Simulation summary

- hexagonal InGa3Sn3 (space group P63/m): r2SCAN absorption cross section per unit volume of a small sphere in water from 400 to 700 nm 3.0 μm²/μm³, absorption cross section per unit volume of a small sphere in water from 700 to 1350 nm 0.83 μm²/μm³
- monoclinic Pt2AgAu (space group C2/m): r2SCAN mean atomic volume 16.3 Å^3/atom
- orthorhombic NaSrPO4 (space group Pnma): r2SCAN average Bader volume of Na 9.3 Å^3, average Bader volume of Sr 15.9 Å^3, average Bader volume of P 2.8 Å^3, average Bader volume of O 16.2 Å^3
- cubic Ra2Sn (space group Fm-3m): r2SCAN mean atomic volume 54.0 Å^3/atom